crystal; space group; case; functional; remark; result
NaFeO3; R-3; -; PBEsol+DMFT; -; "largest lasting moment of a d shell in the paramagnet 2.786 μB; largest instantaneous moment of a d shell 3.063 μB"
ZrTiCl₄F₂; I4/mmm, No. 139; -; PBEsol+DMFT; -; "largest lasting moment of a d shell in the paramagnet 1.921 μB; largest instantaneous moment of a d shell 2.059 μB"
Mn₂InSbO₆; R3, No. 146; -; PBEsol+DMFT; not the ground state; "largest lasting moment of a d shell in the paramagnet 4.856 μB; largest instantaneous moment of a d shell 4.871 μB"
MgZr2Rh; P4mm; at 4.5 GPa; PBEsol+DMFT; -; "largest lasting moment of a d shell in the paramagnet 0.029 μB; largest instantaneous moment of a d shell 1.126 μB; mass enhancement of the quasiparticles 1.015"
TiV2CN2; P3m1; on the lattice of TiW2CN2; PBEsol+DMFT; -; "largest lasting moment of a d shell in the paramagnet 0.281 μB; largest instantaneous moment of a d shell 1.764 μB; mass enhancement of the quasiparticles 1.315"
Na₃CrMo₂O₆; C2/m, No. 12; -; PBEsol+DMFT; not the ground state; "largest lasting moment of a d shell in the paramagnet 2.670 μB; largest instantaneous moment of a d shell 2.863 μB"
TaNbV₂C₃; R3m, No. 160; -; PBEsol+DMFT; -; "largest lasting moment of a d shell in the paramagnet 0.160 μB; largest instantaneous moment of a d shell 1.762 μB; mass enhancement of the quasiparticles 1.132"
B2 CoHf; Pm3̄m, No. 221; -; PBEsol+DMFT; -; "largest lasting moment of a d shell in the paramagnet 0.498 μB; largest instantaneous moment of a d shell 1.495 μB; mass enhancement of the quasiparticles 1.738"
FeCo; Amm2, No. 38; -; PBEsol+DMFT; doubtful: the result may owe much to the strain of another method's geometry; "largest lasting moment of a d shell in the paramagnet 0.660 μB; mass enhancement of the quasiparticles 1.746"
CrCo₂Ni₂; C2/m, No. 12; -; PBEsol+DMFT; -; "largest lasting moment of a d shell in the paramagnet 1.013 μB; largest instantaneous moment of a d shell 2.394 μB; mass enhancement of the quasiparticles 1.978"
TiAl; Fd3̄m, No. 227; -; PBEsol+DMFT; -; "largest lasting moment of a d shell in the paramagnet 0.624 μB; largest instantaneous moment of a d shell 1.770 μB; mass enhancement of the quasiparticles 1.553"
ZrCoBi; F4̄3m, No. 216; -; PBEsol+DMFT; -; "largest lasting moment of a d shell in the paramagnet 0.000 μB; largest instantaneous moment of a d shell 1.352 μB"
NiNbTe; P3m1, No. 156; cell parameters taken from NiSbTe; PBEsol+DMFT; -; "largest lasting moment of a d shell in the paramagnet 0.611 μB; largest instantaneous moment of a d shell 1.865 μB; mass enhancement of the quasiparticles 1.441"
Hf₂VSe₄Te₂; P3m1, No. 156; -; PBEsol+DMFT; -; "largest lasting moment of a d shell in the paramagnet 1.484 μB; largest instantaneous moment of a d shell 2.251 μB; mass enhancement of the quasiparticles 2.544"
TiCo₂In; Fm3̄m, No. 225; -; PBEsol+DMFT; -; "largest lasting moment of a d shell in the paramagnet 0.470 μB; largest instantaneous moment of a d shell 1.595 μB; mass enhancement of the quasiparticles 1.952"
SnGeTiO6; P312; on the lattice of SnGeSiO6; PBEsol+DMFT; -; "largest lasting moment of a d shell in the paramagnet 0.008 μB; largest instantaneous moment of a d shell 1.165 μB"
La2FeZnO6; R-3; at 5 GPa; PBEsol+DMFT; -; "largest lasting moment of a d shell in the paramagnet 2.017 μB; largest instantaneous moment of a d shell 2.323 μB"
WNi₃In₂; P4/mmm, No. 123; -; PBEsol+DMFT; -; "largest lasting moment of a d shell in the paramagnet 0.089 μB; largest instantaneous moment of a d shell 1.021 μB; mass enhancement of the quasiparticles 1.241"
AlMo₄; I4/m, No. 87; -; PBEsol+DMFT; -; "largest lasting moment of a d shell in the paramagnet 0.065 μB; largest instantaneous moment of a d shell 1.746 μB; mass enhancement of the quasiparticles 1.101"
Ti₂V₃Ni; R3̄m, No. 166; -; PBEsol+DMFT; -; "largest lasting moment of a d shell in the paramagnet 0.208 μB; largest instantaneous moment of a d shell 1.914 μB; mass enhancement of the quasiparticles 1.278"
CsCl-type CoSi; -; -; PBEsol+DMFT; -; "largest lasting moment of a d shell in the paramagnet 0.269 μB; largest instantaneous moment of a d shell 1.315 μB; mass enhancement of the quasiparticles 1.454"
TiTaCo₂Ge₂; P4mm, No. 99; -; PBEsol+DMFT; -; "largest lasting moment of a d shell in the paramagnet 0.135 μB; largest instantaneous moment of a d shell 1.611 μB; mass enhancement of the quasiparticles 1.263"
Ta₂Nb; I4/mmm, No. 139; -; PBEsol+DMFT; -; "largest lasting moment of a d shell in the paramagnet 0.126 μB; largest instantaneous moment of a d shell 1.728 μB; mass enhancement of the quasiparticles 1.037"
MoP; P-6m2; -; PBEsol+DMFT; -; "largest lasting moment of a d shell in the paramagnet 0.070 μB; largest instantaneous moment of a d shell 1.716 μB; mass enhancement of the quasiparticles 1.088"
MnIrPtAl; F-43m; -; PBEsol+DMFT; -; "largest lasting moment of a d shell in the paramagnet 3.864 μB; largest instantaneous moment of a d shell 3.974 μB"
Y2Rh6BC; Fm-3m; -; PBEsol+DMFT; -; "largest lasting moment of a d shell in the paramagnet 0.088 μB; largest instantaneous moment of a d shell 1.230 μB; mass enhancement of the quasiparticles 1.161"
PdSiS₄; C2/m, No. 12; -; PBEsol+DMFT; -; "largest lasting moment of a d shell in the paramagnet 0.000 μB; largest instantaneous moment of a d shell 0.991 μB"
Mn2RhB2; Cmmm; -; PBEsol+DMFT; -; "largest lasting moment of a d shell in the paramagnet 2.368 μB; largest instantaneous moment of a d shell 2.884 μB"
Mg₄RhNi; I422, No. 97; -; PBEsol+DMFT; -; "largest lasting moment of a d shell in the paramagnet 0.039 μB; largest instantaneous moment of a d shell 0.887 μB; mass enhancement of the quasiparticles 1.100"
C54 TiSi2; Fddd; -; PBEsol+DMFT; -; "largest lasting moment of a d shell in the paramagnet 0.066 μB; largest instantaneous moment of a d shell 1.638 μB; mass enhancement of the quasiparticles 1.095"
Cr2Mn; Cmcm; +0.8% biaxial strain in the (010) plane; PBEsol+DMFT; -; "largest lasting moment of a d shell in the paramagnet 0.478 μB; largest instantaneous moment of a d shell 2.030 μB; mass enhancement of the quasiparticles 1.409"
RhSc₂AlS₆; R3̄, No. 148; -; PBEsol+DMFT; -; "largest lasting moment of a d shell in the paramagnet 0.052 μB; largest instantaneous moment of a d shell 1.173 μB"